DFT results

compound & space group & case & expt. & theory & remark & result \\
\hline
CuHf3V8O24 & P-1 & - & - & PBE0 & - & net spin moment 0.0 μB/atom \\
Pd$_4$Ga$_3$Sn & P2$_1$ & - & - & r2SCAN & - & net spin moment 0.0 μB/atom \\
Cd$_2$Si$_3$Se$_8$ & P$\bar{4}$ & (001) face & - & r2SCAN & may be polar & surface energy per unit area 0.9 J/m² \\
Ba$_2$ZrTaO$_6$ & Fm$\bar{3}$m & neutral Va$_\text{O}$ center & - & r2SCAN & - & vacancy-induced change in total magnetic moment 0.00 μB \\
CuInSi$_2$O$_6$ & C2/c & - & - & r2SCAN & - & formation energy from the elements -2.3 eV/atom \\
Ca$_5$Ge$_2$Te$_2$ & Cmce & - & - & r2SCANh & - & formation energy from the elements -1.3 eV/atom \\
NaSrSiTe$_3$ & C2/m & - & - & r2SCAN & - & formation energy from the elements -1.0 eV/atom \\
ThGe$_2$ & Cmcm & (111) face & - & r2SCAN & - & work function φ 3.5 eV \\
FrPaO$_3$ & Pm$\bar{3}$m & - & - & r2SCAN+rVV10 & - & crystallographic density D$_x$ 9.50 g/cc \\
Rb7Er6IrS14 & R-3 & (10-11) surface & - & r2SCAN & - & surface energy per unit area 0.5 J/m² \\
R-Nb$_2$O$_5$ & - & - & Nb2O5 (phase not stated): band gap = 3.48 eV & HSE06 & - & calculated bandgap energy 3.7 eV \\
AlSbO3 & R-3 & - & - & rev-vdW-DF2 & - & average volume per atom 14 A^3/atom \\
CdP$_2$H & P2/c & - & - & r2SCAN & - & net spin moment 0.0 μB/atom \\
La$_{12}$Ir$_5$OsO$_{36}$ & P$\bar{1}$ & - & - & HSE06 & - & calculated bandgap energy 1.2 eV \\
SnMoO$_4$F$_2$ & P$\bar{1}$ & - & - & HSE06 & - & calculated bandgap energy 4.3 eV \\
TlSnNb2S4 & Pmm2 & - & - & r2SCAN+rVV10 & - & crystallographic density D$_x$ 6.21 g/cc; formation energy ΔE$_{cp}$ relative to the most competing phases 37 meV atom⁻¹; cohesion energy 4.97 eV/atom; N(E$_F$) 0.45 per eV per atom \\
Lu$_{15}$W$_8$TcO$_{48}$ & P2 & - & - & r2SCAN & - & formation energy from the elements -3.2 eV/atom \\
Lu$_2$Nb$_3$N & P4/nmm & - & - & r2SCAN & - & net spin moment 0.0 μB/atom \\
Ho$_2$InGe$_2$ & P4/mbm & (310) face & - & r2SCAN & - & work function φ 3.6 eV \\
CaO & P4/mmm & - & CaO (Fm-3m): cohesive energy = 1062 kJ/mol (standard enthalpy of atomisation); CaO (lime, cubic, Fm-3m): density = 3.32 g/cm³ & r2SCAN & - & crystallographic density D$_x$ 3.18 g/cc; cohesion energy 5.60 eV/atom \\
BaPd(SeO3)2 & C2/c & As on Se's site & - & the study of a defect (r2SCAN, against HSE06's band edges) & - & defect formation energy at mid-gap under the most favorable growth conditions 1.17 eV \\
Na17Li3H2(CH3)2(CN2)8 & P1 & - & - & r2SCAN+rVV10 & - & ε$_{STH}$ − ε$_{VBM}$ 3.10 eV; self-trapped hole (STH) binding energy 1.67 eV \\
CrTiO$_4$ & Cmmm & - & - & r2SCAN & - & average volume per atom 10 A^3/atom \\
Ba$_6$SrNi$_2$W$_3$O$_{18}$ & P$\bar{3}$m1 & - & - & r2SCAN & - & average volume per atom 14 A^3/atom \\